* GaP (No. 166), (0001) in-plane biaxial strain of +3.6%: r²SCAN total energy per atom referenced to zero strain 28.46 meV atom⁻¹, mean in-plane normal stress in the tension-positive convention 5.931 GPa
* Ge3Si (P3m1), -1% uniaxial strain along [0001]: PET-MAD-S 1.6 (machine-learned potential) total energy per atom referenced to zero strain 1.041 meV atom⁻¹, uniaxial stress (+ tensile, − compressive) -1.522 GPa
* Sn$_3$TiS$_8$ (No. 166), +1% [1-100] uniaxial strain: SevenNet-l3i5 (machine-learned potential) total energy per atom referenced to zero strain 0.375 meV atom⁻¹, uniaxial stress (+ tensile, − compressive) 0.509 GPa
* NbScSr$_2$O$_6$ (No. 87), -1.5% [100] uniaxial strain: PBEsol total energy per atom referenced to zero strain 2.083 meV atom⁻¹, uniaxial stress (+ tensile, − compressive) -3.239 GPa
* Pb$_2$SnSeTe$_2$ (No. 164), under uniaxial strain of +2.4% in the [11-20] direction, other dimensions fixed: SevenNet-0 (machine-learned potential) total energy per atom referenced to zero strain 3.959 meV atom⁻¹, uniaxial stress (+ tensile, − compressive) 1.569 GPa
* Pb4SeSTe2 (P4/mmm), [001], [110] shear strain component = +3%: PET-OMAD-S (machine-learned potential) total energy per atom referenced to zero strain 0.814 meV atom⁻¹, stress in shear 0.286 GPa
* B$_3$V$_3$N$_8$ (No. 174), -1.5% [1-100] uniaxial strain: r²SCAN total energy per atom referenced to zero strain 1.700 meV atom⁻¹, uniaxial stress (+ tensile, − compressive) -3.546 GPa
* NiPtGe$_2$ (No. 31), +2% [001] uniaxial strain: PBEsol (remark: doubtful: it includes the strain energy of another functional's geometry) total energy per atom referenced to zero strain 6.253 meV atom⁻¹
* Mg$_2$CaSb$_2$ (No. 164), +0.5% [11-20] uniaxial strain: PBE total energy per atom referenced to zero strain 0.143 meV atom⁻¹, uniaxial stress (+ tensile, − compressive) 0.324 GPa
* Mg$_2$SiO$_4$ (No. 164), (10-10) in-plane biaxial strain of -3%: PET-OMat-S+D3(BJ) (machine-learned potential) total energy per atom referenced to zero strain 16.55 meV atom⁻¹, mean in-plane normal stress in the tension-positive convention -8.621 GPa
* wurtzite BeTe, -2.25% (0001) biaxial strain, out-of-plane dimension fixed: vdW-DF-C09 total energy per atom referenced to zero strain 10.43 meV atom⁻¹, mean in-plane normal stress in the tension-positive convention -2.498 GPa
* MoO$_3$, free-standing 2D crystal, +1.5% in-plane biaxial strain: PET-OMAD-S (machine-learned potential) total energy per atom referenced to zero strain 3.733 meV atom⁻¹, average in-plane stress (tensile positive) 2.129 N/m
* Al$_6$GaAs$_5$Sb$_2$ (No. 160), (0001) in-plane biaxial strain of +1.6%: PBEsol total energy per atom referenced to zero strain 5.248 meV atom⁻¹, mean in-plane normal stress in the tension-positive convention 2.109 GPa
* w-BN, +1.5% (0001) biaxial strain, out-of-plane dimension fixed: PBE total energy per atom referenced to zero strain 8.467 meV atom⁻¹, mean in-plane normal stress in the tension-positive convention 14.61 GPa
* tausonite (TiSrO$_3$), -2.4% [110] uniaxial strain: MACE-MPA-0 (machine-learned potential) total energy per atom referenced to zero strain 6.169 meV atom⁻¹, uniaxial stress (+ tensile, − compressive) -6.741 GPa
* CdNiCs$_6$O$_2$ (No. 187), (10-10) in-plane biaxial strain of -1%: MACE-MPA-0 (machine-learned potential) total energy per atom referenced to zero strain 0.306 meV atom⁻¹, mean in-plane normal stress in the tension-positive convention -0.099 GPa